Simulation summary

crystal & space group & system & functional & remark & result \\
\hline
gaseous CH2FBr & - & name: bromofluoromethane & ωB97X-D3(BJ) & - & ZPE correction 0.838 eV; min. harmonic vib. freq. 323 cm^-1; maximum harmonic vibrational wavenumber 3205 cm^-1 \\
Si-terminated TiSi(210) (lattice constants b < c < a) with adsorbed TiI4 & - & - & rev-vdW-DF2 & this method missed its lab check & surface binding energy of the adsorbate, E$_b$ (negative if bound) -3.12 eV; formation energy relative to Ti(s), HI(g) and H$_2$(g) -7.61 eV \\
bare RuAl(110) & - & N atom (bonded to 2 C and Si, and to Ru of the surface) of intact adsorbed SiH3(NMe2), coverage 1.00 per nm² & RPBE ΔSCF on r2SCAN+rVV10 geometries & its lab check passed, but had no case like this; at best metastable, as a reacted form is lower & binding energy E$_b$ of the nitrogen 1s level with respect to the Fermi energy after calibration to one experimental line 399.56 eV \\
a free-standing (001) film of 6 cation layers cut from β (C2/m) Ga2O3 & - & indexed on a 12.2 × 3.0 × 5.8 Å cell, in-plane lattice relaxed, with areas as cut, bare & one-shot HSE06 on r2SCAN+rVV10 orbitals and geometries & not checked against measurements & surface energy per unit area (mean of both faces) 1.43 J/m2; energy relative to the bulk β (C2/m) phase 277.7 meV per cation \\
gas-phase reaction HfCp(OiPr)3 → HfCpH(OiPr)2 + Me2CO & - & - & ωB97M-V//PBE0-D3(BJ) & not checked against measurements; the saddle lies below the separated products & enthalpy of activation, ΔH‡, at T = 298 K for one step 189.8 kJ mol⁻¹; activation Gibbs energy ΔG‡ at 298 K and 1 bar for a single step 189 kJ mol⁻¹; activation Gibbs energy ΔG‡ at 500 K and 1 bar for a single step 188 kJ mol⁻¹; activation Gibbs energy ΔG‡ at 700 K and 1 bar for a single step 187 kJ mol⁻¹ \\
amorphous InGaZnO$_4$ (a-InGaZnO$_4$) & - & O atom (bonded to 1 In, 1 Ga and 1 Zn; 2.11 Å from the defect) at an O vacancy (charge +2; the missing O was bonded to 2 In and 2 Zn; nearest metals Zn at 2.2 Å, In at 2.4 Å, In at 2.4 Å, Ga at 3.0 Å and Zn at 3.5 Å) & DFT (r2SCAN) & not checked against measurements; a learned potential made the glass; includes a lasting rearrangement of the glass; without the cell's charged background, about 0.2 eV higher per unit of positive charge; with the core hole its sign may differ & initial-state O 1s core-level binding energy shift relative to the O average in the defect-free film 0.36 eV; initial-state oxygen 1s core-electron binding energy minus that of the same atom without the defect 0.58 eV \\
gaseous NiMe2(tmeda) & - & tmeda: tetramethylethylenediamine & PBE0-D3(BJ) & - & E(S = 1) − E(S = 0) 31.5 kJ mol⁻¹ \\
non-crystalline Si$_2$N$_2$O & - & reaction Si-N + HBr → Si-Br + H-N of one molecule with one Si-N bond, single representative site, d(Si–N) = 1.78 Å, attacked Si coordination: 1 O + 3 N, leaving N coordination: 3 Si, ∠Si–N–Si = 123° and 123° to the breaking bond & PBE0-D3(BJ) on r2SCAN+rVV10 geometries & the same calculation in r2SCAN+rVV10 missed its lab check on reaction energies; a learned potential made the glass; the molecule splits at another bond first; the attacked bond doesn't fully break & reaction energy relative to the gas-phase molecule and the pristine glass (negative = exothermic) 1.68 eV \\
a free-standing (100) film of 8 cation layers cut from anatase (I41/amd) TiO2 & - & 2×1 cell, with 4 × (O replaced by 2 F) on each face per 72 Å² cell & PBEsol on r2SCAN+rVV10 geometries & not checked against measurements & surface energy per unit area (mean of both faces, relative to the crystal and free HF and H2O at 0 K) -0.55 J/m2; reaction energy ΔE$_r$ of the pristine film with HF, releasing H$_2$O, per O replaced by 2 F (negative if favourable) -1.393 eV; absolute electrostatic potential energy difference between the vacuum regions on either side of the slab 0.00 eV \\
LiRhAl$_2$ & Fm-3m, no. 225 & r2SCAN-relaxed structure & LAK & - & resistivity–mean free path product, constant-λ approximation 8.38 ×10⁻¹⁶ Ω m² \\
Al vacancy on the Al termination of I4/mmm-phase Al$_4$Ca(101) & - & bulk-terminated, minimum-surface-energy termination & DFT (r2SCAN) & not checked against measurements; this ideal face wouldn't be stable in equilibrium & ΔE$_f$^eff vs. stoichiometric bulk at 300 °C 0.45 eV \\
non-crystalline SiO$_2$ with 4.1 surface OH groups per square nanometer & - & reaction O-H* + Ru(EtCp)(dmpd) → O-Ru(EtCp)* + Hdmpd (Ru(EtCp)(dmpd) = (2,4-dimethylpentadienyl)(ethylcyclopentadienyl)ruthenium) at a full inhibitor layer of (dimethylamino)trimethylsilane (bound by SiMe3(NMe2) + H* → SiC3H9* + C2H7N; 2.8 per nm²), less one molecule per cell,, slab cell with a surface area of 1.45 nm² & optB88-vdW//r2SCAN+rVV10 & not checked against measurements; one patch of a glass that a learned potential made; the slab has a lower form & E(adsorbed products) − E(separated reactants) -0.28 eV; E(separated products) − E(separated reactants) 1.09 eV \\
amorphous HfO2 with 6.7 OH per nm² & - & reaction BuSH → SBu* + H* (by S-H scission; BuSH = butanethiol), 1.19 nm² cell & r2SCAN+rVV10 & not checked against measurements; one patch of a glass that a learned potential made; the product is barely a minimum & E(adsorbed products) − E(separated reactants) -0.85 eV \\
AlCl2I adsorbed on the Al-terminated (110) surface of γ-TiAl & - & - & r2SCAN+rVV10//rev-vdW-DF2 & the same calculation in rev-vdW-DF2 missed its lab check; some starts fell apart, so it may be short-lived; the slab's lower magnetic state isn't used & surface binding energy of the adsorbate, E$_b$ (negative if bound) -2.23 eV; E$_f$ (vs. Al(s), HCl(g), HI(g), H$_2$(g)) -5.25 eV \\
CH$_2$NH* dissociation to CHNH* + H* on the HfN(100) surface exposing both Hf and N & - & - & r2SCAN+rVV10//rev-vdW-DF2 & the same calculation in rev-vdW-DF2 missed its lab check; the program warned about an electronic state & activation barrier relative to the adsorbed reactant 0.75 eV; energy of the activated complex relative to the reactant in the gas phase -1.70 eV \\
perovskite SrTiO3 with 4 Ca for Sr in 8 formula units & - & one quasi-random cell, (111) film at 0% biaxial strain, space group P1, pseudocubic axes a ≤ b ≤ c & r2SCAN+rVV10 & not checked against measurements; the perovskite cell's tilts and polarity may come from its cation order & average cation–anion–cation bond angle between linked octahedra 161.2 degrees; maximum deviation from 90° of the angles between lattice vectors 0.4 degrees \\
interstitial C at the metastable form of the coincidence interface of Si-terminated NiSi2(111) with O-terminated α-quartz SiO2(0001) & - & most stable site, one solute atom per 0.88 nm², matched at 7:4 surface cells, rotated by 19.1°, SiO2 strained by 2.4% and 2.4% & DFT (r2SCAN) & an idealized interface, with no sites tried inside the SiO2; the partner has distorted; the clean interface may be only metastable & d$_{min}$(C-Si) at the C solute 1.82 Å; d$_{min}$(C-Ni) at the C solute 2.11 Å; Bader charge of solute C -2.32 e; site volume of the C solute from Voronoi tessellation 14.0 Å³ \\
the reaction CH3CHCH2* → CH3CCH2* + H* on Mo/N-terminated β-Mo2N(001) & - & - & RPBE//rev-vdW-DF2 & - & activation barrier relative to the adsorbed reactant 0.50 eV; energy of the activated complex relative to the reactant in the gas phase 0.31 eV \\
SiHOCH(CH$_2$N(CH$_3$)$_2$)(CH$_3$)* → SiOCH(CH$_2$N(CH$_3$)$_2$)(CH$_3$)* + H* on the Si-terminated NiSi$_2$(111) surface & - & - & rev-vdW-DF2 & - & Si-H bond length in the transition state (breaking bond) 1.93 Å; TS imaginary mode frequency with a frozen slab (absolute value) 690 cm^-1; transition-state net Bader charge of the adsorbate -0.16 e; zero-point vibrational energy correction to the forward reaction barrier -0.10 eV \\
the gas-phase reaction Zr(nPr)Cl3 → ZrHCl3 + propene & - & - & transition-state theory on ωB97M(2)//PBE0-D3(BJ) & not checked against measurements; the saddle lies below the separated products & log10 of the high-pressure-limit rate constant in s⁻¹ at 200 °C 0.4; log10 of the high-pressure-limit rate constant in s⁻¹ at 300 °C 2.6; log10 of the high-pressure-limit rate constant in s⁻¹ at 400 °C 4.1 \\
gaseous ZnMe(OPh)⁺ & - & doublet, cation of: methyl(phenoxo)zinc & ωB97X-D3(BJ) & - & charge on the Zn atom from Hirshfeld population analysis (HPA) 0.65 e; charge on the methyl ligand from Hirshfeld population analysis -0.08 e; Hirshfeld charge on the phenoxo ligand 0.43 e; Zn Hirshfeld spin population 0.01; CH3 spin population (Hirshfeld) 0.00; Hirshfeld spin population on the phenoxo ligand 0.99 \\
CHCHCH$_2$O/Co(0001) & - & - & RPBE//rev-vdW-DF2 & the same calculation in rev-vdW-DF2 missed its lab check & formation energy (gas-phase references: CH$_4$, H$_2$O, H$_2$) 4.68 eV \\
SiH(CH$_3$)$_3$/Ir(111) & - & - & detailed balance with unit sticking on optB88-vdW//rev-vdW-DF2 & the same calculation in rev-vdW-DF2 missed its lab check on binding energies & log10 of the thermal desorption rate constant k$_{des}$ in s⁻¹ at 200 °C 9.4; log10 of the thermal desorption rate constant k$_{des}$ in s⁻¹ at 300 °C 10.3; log10 of the thermal desorption rate constant k$_{des}$ in s⁻¹ at 400 °C 10.9 \\
pseudomorphic Ta on bare θ-TaN(0001), ending in Ta & - & 1 ML coverage & r2SCAN+rVV10 & the slab's magnetism may be an artefact & vacuum level relative to the Fermi level 5.12 eV; shortest interfacial bond length to substrate Ta 2.80 Å; first-layer Bader charge per atom -0.06 e; magnitude of the Hirshfeld spin moment per top-layer atom 0.00 Bohr magnetons; surface-layer d-band centre with respect to the Fermi level 1.24 eV \\